Compound, Symmetry, Case, Functional, Remark, Result
Sc4As2SeS, "P2/m, monoclinic", -, PBEsol, -, density of states within about 0.4 eV of the Fermi level 0.375 states/eV per atom
HfNb2Al2, "P4/mbm, tetragonal", "Ge substituting for Al, substitution level 1/12", rVV10, -, density of states within about 0.4 eV of the Fermi level 0.618 states/eV per atom
Pt2Ag3, "R-3m, rhombohedral", -, r2SCAN+SOC, -, density of states within about 0.4 eV of the Fermi level 0.384 states/eV per atom
VW4Si3, "I4/mcm, tetragonal", -, PBEsol, -, volume 13.8 Å³ per atom
BaNi2Si, "R-3m, rhombohedral", -, r²SCAN, -, density of states within about 0.2 eV of the Fermi level 0.686 states/eV per atom; mean Fermi velocity 4.292 10⁵ m/s
VNiGe, Pnma, "(010) surface, 7.2 Å film", HSE06, doubtful, work function 4.57 eV
HfZr4C2N3, I4mm, -, r²SCAN, -, density of states within about 0.4 eV of the Fermi level 0.255 states/eV per atom
Mg4VO5, I4/m, -, optB88-vdW, not the ground state; doubtful: it includes the strain energy of another functional's geometry, energy of formation -2.83 eV per atom
BaOsO3, Pm-3m, "neutral Ba vacancy, 35-atom cell", PBEsol, -, density of states within about 0.4 eV of the Fermi level 0.674 states/eV per atom; spin polarisation near the Fermi level 1.57 %; largest spin moment on one atom 0.214 μB
HfZr3In4N8, "I4mm, tetragonal", -, PET-MAD-S 1.6 (machine-learned potential), -, energy of formation -0.89 eV per atom
HfTa2Si2, P4/mbm, "neutral Ta vacancy, 30-atom cell", r²SCAN, -, mean outward shift of the defect site's first shell of neighbours -0.091 Å; largest shift of a host atom 0.130 Å
Ba2Sr8Mg, "C2/m, monoclinic", "(100) surface, film thickness 8.3 Å", r2SCAN+D4, -, density of states within about 0.2 eV of the Fermi level 1.422 states/eV per atom
Y3ZnGa2, -, "(110) film, ~10 Å thick, outermost Ga replaced by Sn", r²SCAN, -, work function 3.93 eV
Mg2Si, P4/nmm, "(100) surface, 8.3 Å film", sX-LDA, doubtful: it includes the strain energy of another functional's geometry, surface energy 0.77 J/m²
Hf3STe5, "P3m1, trigonal", -, HSE06+D3(BJ), -, density of states within about 0.4 eV of the Fermi level 0.115 states/eV per atom
FeTi2Si2, "C2/m, monoclinic", "Sb substituting for Si (next to 3 Fe, 1 Si and 5 Ti), substitution level 1/12", PBEsol, "doubtful: the average over energy may be far from the value at the Fermi level itself, and can even change the other way", density of states within about 0.4 eV of the Fermi level 0.677 states/eV per atom